DFT results

Within DFT-PBEsol, tetragonal LiRu3Si2 in P4/mmm (on the lattice of Ru3ZnSi2) is found to have a calculated band gap of 0.00 eV.
Within CHGNet 0.3.0+D3(BJ) (machine-learned potential), orthorhombic Ba5P4 in Cmce (+1.5% biaxial strain in the (001) plane) is found to have an E_strain of 1.573 meV atom⁻¹ and an average in-plane stress (tensile positive) of 0.458 GPa.
rhombohedral F6HgNa3 in R3 (at 4 GPa) was studied in DFT-PBEsol, where its V/N equals 13.4 Å³ per atom.
cubic NNi3Sn in Pm-3m (-3% biaxial strain in the (111) plane) was studied in DFT-PBEsol, where its lowest optical-branch frequency at the BZ center (negative for an imaginary mode) equals -86.42 1/cm.
Within DFT-r2SCAN, cubic MgNY3 in Pm-3m is found to have a compression modulus of 75 GPa.
CdPb5S2Se4 in P1 was studied in TASK (remark: doubtful), where its effective mass of electrons equals 0.32 m_0.
Within DFT-PBEsol, orthorhombic Al2CoY in Cmcm (+1.5% uniaxial strain along [100], other dimensions held) is found to have a calculated band gap of 0.00 eV.
trigonal GaSc3Zn2 in P-3m1 (+0.8% biaxial strain in the (0001) plane) was studied in BLYP, where its density of states within about 0.2 eV of the Fermi energy equals 0.840 states/eV per atom.